Calculated properties

SrPbCu4O6 [C2/m] / HSE06 / calculated band gap 0.00 eV
TiZr<sub>2</sub>GeO<sub>8</sub> [Imm2, No. 44] / r2SCAN / calculated band gap 2.63 eV
Ca2Cu2Ga, (100) film, about 8 Å thick / r2SCAN / calculated band gap 0.00 eV
ZrYHCl [R3m, No. 160] / WC / calculated band gap 0.00 eV
Al<sub>4</sub>CuAg<sub>2</sub> [Cm, No. 8] / HSE06 / calculated band gap 0.00 eV
Al<sub>2</sub>Rb<sub>2</sub>Se<sub>3</sub>S [Pm, No. 6] / N12-SX / calculated band gap 3.75 eV
(010)-oriented Zn<sub>2</sub>Cd<sub>3</sub>SeTe<sub>4</sub> surface [Imm2, No. 44], d<sub>slab</sub> = 8.8 Å / PBEsol / calculated band gap 1.25 eV
(10-10)-oriented Ga<sub>2</sub>Co<sub>2</sub>Ge surface [P-3m1, No. 164], d<sub>slab</sub> = 6.8 Å / HISS+SOC / calculated band gap 0.00 eV
(010)-oriented Cu<sub>5</sub>Ag surface [Cmmm, No. 65], d<sub>slab</sub> = 5.5 Å / r2SCAN / calculated band gap 0.00 eV
Ti3Ru2Cu [P4/mmm], (101) surface, 8.7 Å film / HSEsol / calculated band gap 0.00 eV
FeNiSe4 [C2/m] / PBEsol+DMFT / calculated band gap 0.00 eV
CoAuS<sub>2</sub> [R-3m, No. 166] / HSE12s / calculated band gap 1.58 eV
TiW2CrN2 [P4mm], (110) surface, 8.4 Å film / PBEsol / calculated band gap 0.00 eV
(110)-oriented InTl<sub>4</sub>Br<sub>5</sub> surface [I4/m, No. 87], d<sub>slab</sub> = 14.6 Å / HISS+SOC / calculated band gap 2.82 eV
BaSbAsO6 [P312], (11-20) surface, 10.3 Å film / LDA / calculated band gap 2.43 eV
(110)-oriented Al<sub>2</sub>YLa surface [P4/mmm, No. 123], d<sub>slab</sub> = 20.6 Å / HSE06 / calculated band gap 0.00 eV
(11-20)-oriented TlMgCsCl<sub>6</sub> surface [P312, No. 149], d<sub>slab</sub> = 9.9 Å / HSE06 / calculated band gap 3.18 eV
(010)-oriented Ga<sub>2</sub>MnO<sub>4</sub> surface [C2/m, No. 12], d<sub>slab</sub> = 6.0 Å / HISS (remark: not the ground state) / calculated band gap 3.47 eV
InAl2NP2 [I-4m2], (100) surface, 5.6 Å film / HISS / calculated band gap 0.92 eV
AsS2 [C2], sheet, 3 layers / HISS / calculated band gap 3.28 eV
Rh<sub>2</sub>Sc<sub>7</sub>Se<sub>2</sub> [Imm2, No. 44] / HISS / calculated band gap 0.00 eV
Ni4ZnAl3 [P4/mmm] / HSE06 / calculated band gap 0.00 eV
Ta4NbW [P4/mmm] / HSE06 / calculated band gap 0.00 eV
(100)-oriented NiCo<sub>3</sub> surface [I4/mmm, No. 139], d<sub>slab</sub> = 5.2 Å / HSE06 / calculated band gap 0.00 eV